DFT-LDA predicts that MgCoGe (P4/nmm) has an average DOS within approximately ±0.2 eV of the Fermi level of 0.625 states/eV per atom.
r²SCAN gives Ga₃BP₄ (R3m) (at 20 GPa) a calculated E_g (direct) of 1.306 eV.
r²SCAN+rVV10 predicts that MoPt₅ (Cmmm) has an average volume per atom of 15.1 Å3/atom.
r²SCAN+D3(BJ) predicts that In₃AsS₂Se₄ (Cm) has a min. optical phonon freq. at Γ (imag. as negative) of 14.91 cm⁻¹.
r²SCAN gives LaTa₂Ir₂ (I4/mmm) an average DOS within approximately ±0.2 eV of the Fermi level of 0.624 states/eV per atom, a direction-averaged Drude plasma frequency of 4.501 eV, a basal-plane Drude plasma energy ħω_p of 4.902 eV, an unscreened plasma frequency along c of 3.567 eV, a ρ × λ (directional average) of 12.76 10⁻¹⁶ Ω m² and an ab-plane ρ × λ of 10.80 10⁻¹⁶ Ω m².
GGA-PBEsol gives Y₂Cu₂Sn₂Se₅S (P1) an average volume per atom of 22.5 Å3/atom.
MACE-MPA-0 (machine-learned potential) predicts that Hf₂N (P3̄m1) has a min. optical phonon freq. at Γ (imag. as negative) of 107.3 cm⁻¹.
HSE predicts that TaNb₂Au₆ (R3̄m) has an average DOS within approximately ±0.4 eV of the Fermi level of 0.239 states/eV per atom, a Hill shear modulus of 73.91 GPa, an isotropic Young's modulus in the Voigt–Reuss–Hill (VRH) scheme of 197.4 GPa, a highest Γ-point phonon frequency of the simulation cell of 183.4 cm⁻¹, an energy of mixing ΔE_mix (reference states: NbAu₂ and TaAu₂, both in space group P6/mmm) of -1.985 meV per atom and a Poisson's ratio (Voigt–Reuss–Hill average) of 0.335.